First-principles data

According to HSE06, a $\mathrm{S_{O}}$ center in orthorhombic PbZrO$_3$ (Wyckoff 4f site, coordinated by 2 Zr at an average distance of 2.05 Å, chemical potentials of the pure elemental phases) (remark: an unsure finite-size correction; a lower state may be missing; not checked against measurements) has a formation energy at the VBM for charge state +6 of -3.63 eV.
At the HSE06 level, a $\mathrm{Re_{Al}}$ center in ordered Sc$_{0.125}$Al$_{0.875}$N (space group #8) (ordered alloy, Wyckoff position 2a, coordinated by 4 N at an average distance of 1.91 Å, chemical potentials referenced to the elemental phases) (remark: a hybrid suits this metal reservoir poorly; not checked against measurements) shows a formation energy at the VBM for charge state 0 of 6.39 eV, a formation energy at the VBM for charge state -1 of 10.36 eV, a formation energy at the VBM for charge state -2 of 15.02 eV and a formation energy at the VBM for charge state -3 of 20.21 eV.
According to r2SCAN with HSE06 band edges + a polaron self-interaction correction, a $\mathrm{Cu_{Ga}}$ center in luzonite-type Ga$_{0.75}$Al$_{0.25}$As (ordered alloy, at the chemical-potential limit that minimizes the defect formation energy, μ_Cu = 0 eV and μ_Ga = -0.9 eV referenced to the elements) (remark: not checked against measurements) has a formation energy at the VBM for charge state -1 of 1.59 eV and a defect formation energy E^f for a mid-gap Fermi level of 0.76 eV.
At the r2SCAN with HSE06 band edges level, Ni on Ge's site in GeSi3 (space group P-4m2) (an ordered alloy, in the growth that favours it most, with chemical potentials relative to the elements of -1.05 eV for Ni and 0 eV for Ge) (remark: not checked against measurements) shows a formation energy at the VBM for charge state +1 of 2.50 eV.